## gaseous SbMe2(OSiMe3)⁺, doublet, cation of: dimethyl(trimethylsiloxo)antimony
ωB97X-D3(BJ) results
ZPE: 5.147 eV

## gaseous Y(NEtMe)2(OH)⁺, doublet, rearranged, cation of: bis(ethylmethylamido)(hydroxo)yttrium
ωB97X-D3(BJ) results
ZPE: 6.320 eV

## gaseous Hf(SiH3)(NMe2)3, name: tris(dimethylamido)(silyl)hafnium
ωB97X-D3(BJ) results
ZPE: 7.349 eV

## gaseous Co(C2Me2)(CO)2(NO), name: (2-butyne)dicarbonyl(nitrosyl)cobalt
ωB97X-D3(BJ) results
ZPE: 2.992 eV

## gaseous Hf(iPr)(NMe2)3⁻, doublet, anion of: tris(dimethylamido)(isopropyl)hafnium
ωB97X-D3(BJ) results
remark: the ion is at best metastable
ZPE: 9.059 eV

## gaseous BMe2(NC4H8), name: dimethyl(pyrrolidino)borane
ωB97X-D3(BJ) results
ZPE: 5.424 eV

## gaseous Cu(hfac)2⁺, triplet, cation of: bis(hexafluoroacetylacetonato)copper
ωB97X-D3(BJ) results
remark: a ground state's spin is unsure
ZPE: 3.678 eV

## gaseous TeH(NiPr2)⁻, doublet, in loosely held pieces, anion of: (diisopropylamido)hydridotellurium
ωB97X-D3(BJ) results
ZPE: 5.392 eV

## gaseous SeH(NEt2), name: (diethylamido)hydridoselenium
ωB97X-D3(BJ) results
ZPE: 4.025 eV

## gaseous Fe(acac)3, name: tris(acetylacetonato)iron
ωB97X-D3(BJ) results
ZPE: 9.297 eV

## gaseous BMe2Ph⁻, doublet, anion of: dimethyl(phenyl)borane
ωB97X-D3(BJ) results
remark: more diffuse functions might bind the anion more
ZPE: 4.506 eV

## gaseous La(NH2)(OiPr)2, name: amidodiisopropoxolanthanum
ωB97X-D3(BJ) results
ZPE: 5.957 eV

## gaseous SbH2(NEt2), name: (diethylamido)dihydridoantimony
ωB97X-D3(BJ) results
ZPE: 4.188 eV

## gaseous Mo(CO)5(NMe3), name: pentacarbonyl(trimethylamine)molybdenum
ωB97X-D3(BJ) results
ZPE: 4.527 eV

## gaseous BMe2(SiMe3)⁺, doublet, cation of: dimethyl(trimethylsilyl)borane
ωB97X-D3(BJ) results
ZPE: 5.098 eV

## gaseous Zr(SiMe3)(OMe)3⁻, doublet, anion of: trimethoxo(trimethylsilyl)zirconium
ωB97X-D3(BJ) results
remark: the ion is at best metastable
ZPE: 6.330 eV

## gaseous W(CO)4(PMe3), name: tetracarbonyl(trimethylphosphine)tungsten
ωB97X-D3(BJ) results
ZPE: 4.055 eV

## gaseous TeCl(OSiMe3), name: chloro(trimethylsiloxo)tellurium
ωB97X-D3(BJ) results
ZPE: 3.189 eV

## gaseous PdCl2(tmeda), name: dichloro(tetramethylethylenediamine)palladium
ωB97X-D3(BJ) results
ZPE: 6.331 eV

## gaseous Si(GeH3)(NMe2)3, name: tris(dimethylamino)(germyl)silane
ωB97X-D3(BJ) results
ZPE: 7.459 eV